Experimentally, Si0.5Ge0.5 (alloy, amorphous) has an optical gap of 1.43 eV (film, hydrogenated a-Si,Ge:H, about 50 at.% Ge, magnetron sputtered, Tauc plot). According to LDA, a (010)-oriented ordered Si₀.₅Ge₀.₅ surface [Pmm2, no. 25] (21.8 Å film, hydrogen-capped) has a calculated band gap of 0.7 eV.
At the PBEsol level, the (010) surface of Hg2Zn3S4Se [Imm2] (5.9 Å film) shows a CBM depth below vacuum of 4.3 eV.